| formula | symmetry | system | functional | remark | result |
|---|---|---|---|---|---|
| Au2Cu8Si | C2/m | (100) surface, 19.0 Å film | r²SCAN+SOC | doubtful | density of states within about 0.2 eV of the Fermi level 0.293 states/eV per atom |
| Ru9Ir | P-6m2 | - | MACE-MPA-0 (machine-learned potential) | - | elastic constant C44 185.6 GPa; Poisson's ratio (Hill average) 0.254 |
| strontium zinc germanide SrZn<sub>4</sub>Ge<sub>3</sub> | P4/mmm | V<sub>Sr</sub><sup>0</sup> center, pure-element reservoirs, 32-atom supercell | PET-MAD-S 1.6 (machine-learned potential) | - | formation energy 2.57 eV |
| In<sub>6</sub>P<sub>5</sub>As | C2 | As<sub>P</sub><sup>0</sup> center (site 3 of 3), pure-element reservoirs, 36-atom supercell | HSE | doubtful: it includes the strain energy of another functional's geometry | formation energy -0.03 eV |
| Mn3Pt2Ni5 | Pmmm | (110) surface, 8.4 Å film | GGA-PBEsol | - | work function 5.01 eV |
| InGa<sub>2</sub>N<sub>2</sub>As | Imm2 | - | r²SCAN+rVV10 | - | volume 15.8 Å³/atom |
| Ta-W-Mo compound Ta<sub>2</sub>WMo<sub>2</sub> | Fmm2 | Ta<sub>W</sub><sup>0</sup> center, 35-site supercell | BEEF-vdW | - | density of states within about 0.4 eV of the Fermi level 0.653 states/eV per atom |
| iron niobium sulfide FeNb<sub>2</sub>S<sub>6</sub> | - | V<sub>S</sub><sup>0</sup> center (site 1 of 3) in a sheet, 27-site supercell | r²SCAN | - | density of states within about 0.4 eV of the Fermi level 0.271 states/eV per atom; spin polarisation near the Fermi level -19.11 %; net spin moment of the cell 7.994 μB; largest spin moment on one atom 3.173 μB |
| WMo<sub>2</sub>S<sub>3</sub>Se<sub>3</sub> | P3m1 | S<sub>Mo</sub><sup>0</sup> center (next to 3 S and 3 Se), 36-site supercell | rVV10 | - | calculated gap between filled and empty levels 0.000 eV |
| Sc-In-Al compound ScInAl | P-6m2 | (11-20)-oriented surface, 13.9 Å slab | GGA-PBEsol | - | surface energy 1.01 J/m2 |
| CoCu4 | - | (0001) film, about 10 Å thick ({111} on the underlying cubic axes), with Ru for the outermost Cu | LDA (VWN) | - | magnetic moment 0.38 μB/atom |
| YbAl2 | Fd-3m | neutral O interstitial, 24-atom cell | HSE | - | density of states within about 0.4 eV of the Fermi level 0.416 states/eV per atom |
| Nb-Pt-Pd compound NbPt<sub>2</sub>Pd<sub>6</sub> | C2/m | (100)-oriented surface, 11.1 Å slab | r²SCAN | - | density of states within about 0.2 eV of the Fermi level 0.853 states/eV per atom |
| Ti3CN2 | P4/nmm | - | MACE-MPA-0 (machine-learned potential) | - | shear modulus (Hill average) 185.7 GPa; Young's modulus (Hill average) 451.2 GPa; elastic constant C11 503.9 GPa; elastic constant C12 175.8 GPa; elastic constant C13 110.9 GPa; elastic constant C33 570.4 GPa |
| FeF2 | - | (001) film, about 10 Å thick | GGA-PBEsol | not the ground state | magnetic moment 1.33 μB/atom |
| In<sub>5</sub>Al<sub>3</sub>P<sub>5</sub>As<sub>3</sub> | P3m1 | Te<sub>As</sub> center (site 1 of 3), 1 out of 9 | PET-MAD-S 1.6+D3(BJ) (machine-learned potential) | - | substitution energy 0.18 eV |